Calculated properties

Within LAK on r2SCAN geometries, an In atom (bonded to 6 O; 3.89 Å from the defect) at an O vacancy (charge 0; the missing O was bonded to 3 In and 1 Ga; nearest metals Ga at 1.8 Å, In at 1.8 Å, In at 2.2 Å, In at 2.5 Å and Ga at 3.3 Å) in amorphous In-Ga oxide (In:Ga = 1:1) (remark: such values missed their lab check, which had only other elements; a learned potential made the glass) is found to have a ¹¹⁵In C_Q of -181 MHz. An In atom (bonded to 5 O at 2.09 to 2.13 Å) in low-density amorphous InGaZnO4 (5.53 g/cm³) (pristine, quenched model 2) was studied in r2SCAN with semicore states (remark: such values missed their lab check, which had only other elements; a learned potential made the glass), where its ¹¹⁵In C_Q equals 224 MHz. Within LAK on r2SCAN geometries, an In atom (bonded to 5 O; 3.00 Å from the defect) at interstitial H (charge +1; as a hydroxyl; nearest metals Zn at 2.4 Å, Ga at 2.5 Å, Zn at 2.7 Å, Zn at 2.7 Å and Zn at 2.7 Å) in amorphous In-Ga-Zn-O (In:Ga:Zn = 1:1:4) (remark: such values missed their lab check, which had only other elements; a learned potential made the glass; includes a lasting rearrangement of the glass) is found to have a ¹¹⁵In C_Q of -192 MHz. Within r²SCAN, an In atom (bonded to 5 O; 2.98 Å from the defect) at interstitial H (charge +1; as a hydroxyl; nearest metals In at 2.6 Å, In at 2.6 Å, In at 2.7 Å, Ga at 2.8 Å and In at 3.0 Å) in amorphous In-Ga-Zn-O (In:Ga:Zn = 4:2:3) (remark: such values missed their lab check, which had only other elements; a learned potential made the glass) is found to have a ¹¹⁵In C_Q of 145 MHz and an asymmetry parameter η of the electric field gradient tensor of 0.81. An In atom (bonded to 4 O; to 6 O without the defect; 2.79 Å from the defect) at an O vacancy holding one H (charge +1; as H on metal; the missing O was bonded to 3 In and 1 Zn; nearest metals In at 2.0 Å, Zn at 2.5 Å, In at 2.6 Å, In at 2.8 Å and In at 3.0 Å) in non-crystalline In-Zn oxide of metal composition In:Zn = 5:1 was studied in r²SCAN (remark: such values missed their lab check, which had only other elements; a learned potential made the glass), where its ¹¹⁵In C_Q equals 360 MHz and its asymmetry parameter η of the electric field gradient tensor equals 0.77. An In atom (bonded to 7 O; 3.97 Å from the defect) at an O vacancy holding one H (charge +1; as H on metal; the missing O was bonded to 2 In and 1 Ga; nearest metals Ga at 1.8 Å, In at 2.6 Å, In at 2.6 Å, Ga at 2.9 Å and In at 3.6 Å) in amorphous In-Ga oxide (In:Ga = 3:1) was studied in HSE06 on r2SCAN geometries (remark: such values missed their lab check, which had only other elements; a learned potential made the glass), where its ¹¹⁵In C_Q equals -122 MHz. An In atom (bonded to 5 O; 3.30 Å from the defect) at an O vacancy holding two H (charge 0; as two H on metals; the missing O was bonded to 4 In; nearest metals In at 1.9 Å, In at 2.2 Å, In at 2.4 Å, In at 2.4 Å and Ga at 3.4 Å) in amorphous In-Ga-Zn-O (In:Ga:Zn = 3:1:2) was studied in r²SCAN (remark: such values missed their lab check, which had only other elements; a learned potential made the glass), where its ¹¹⁵In C_Q equals -120 MHz and its asymmetry parameter η of the electric field gradient tensor equals 0.85. Within r²SCAN, an In atom (with a share of the trapped electrons; neighbours O at 2.21, 2.27, 2.40 and 2.50 Å; nearest metal Zn at 2.63 Å; 2.54 Å from the defect) at interstitial H (charge -1; as a hydroxyl; nearest metals In at 2.5 Å, Zn at 2.7 Å, In at 2.7 Å, In at 2.8 Å and Zn at 3.1 Å) in amorphous In-Ga-Zn-O (In:Ga:Zn = 3:1:1) (remark: such values missed their lab check, which had only other elements; a learned potential made the glass; it may ionize in a larger cell; metals trap two of the electrons, and in HSE06 such forms are almost never as stable as charge +1) is found to have a ¹¹⁵In C_Q of -333 MHz and an asymmetry parameter η of the electric field gradient tensor of 0.52.